Computed values

Compound  Case  Theory  Remark  Thermochemical threshold at 0 K [eV]
the gas-phase dissociative ionization e⁻ + AlMe(NMe3) → Al(NMe3)⁺ + CH3 + 2 e⁻  -  ωB97M-V//ωB97X-D3(BJ)  not checked against measurements  7.47
the gas-phase dissociative ionization e⁻ + Ru(C2Me2)(CO)3 → Ru(C2Me2)(CO)2 + CO⁺ + 2 e⁻  C2Me2: 2-butyne  PBE0-D3(BJ)//ωB97X-D3(BJ)  not checked against measurements  15.58
Cl⁺ fragment ion production via e⁻ + SiCl3(NCO) → SiCl2(NCO) + Cl⁺ + 2e⁻ in the gas phase  -  PBE0-D3(BJ)//ωB97X-D3(BJ)  not checked against measurements  17.60
gas-phase dissociative electron attachment e⁻ + Mo(EtCp)(CO)2(NO) → Mo(EtCp)(CO)2 + NO⁻  -  B2GP-PLYP-D3(BJ)//ωB97X-D3(BJ)  not checked against measurements  3.95
gas-phase dissociative ionization e⁻ + SiCpH3 → SiCpH2 + H⁺ + 2 e⁻  -  ωB97M-V//ωB97X-D3(BJ)  not checked against measurements  17.38
gas-phase dissociative electron attachment e⁻ + GaMe2(tBu) → GaMe(tBu)⁻ + CH3  -  ωB97M-V//ωB97X-D3(BJ)  not checked against measurements  2.07
gas-phase OH⁺ formation via e⁻ + ZrCl(OH)3 → ZrCl(OH)2 + OH⁺ + 2e⁻  -  ωB97M-V//ωB97X-D3(BJ)  not checked against measurements  18.36
the gas-phase dissociative ionization e⁻ + TaHF → TaF⁺ + H + 2 e⁻  -  PBE0-D3(BJ)//ωB97X-D3(BJ)  not checked against measurements; a ground state's spin is unsure  10.37
dissociative electron attachment to gas-phase Pd(PF3) giving Pd⁻ + PF3  -  r2SCAN-D4//ωB97X-D3(BJ)  not checked against measurements  1.67
the gas-phase dissociative ionization e⁻ + SnMe3(O2CH) → SnMe2(O2CH) + CH3⁺ + 2 e⁻  -  ωB97M-V//ωB97X-D3(BJ)  not checked against measurements  12.73
gas-phase dissociative attachment (e + CoCl(CO)2 → CO + CoCl(CO)⁻)  -  CCSD(T)//ωB97X-D3(BJ)  not checked against measurements  -1.03
gas-phase ion-pair formation e⁻ + ZrCl3(OtBu) → ZrCl3⁻ + OtBu⁺ (rearranged) + e⁻  -  ωB97M-V//ωB97X-D3(BJ)  not checked against measurements; a ground state's spin is unsure  9.54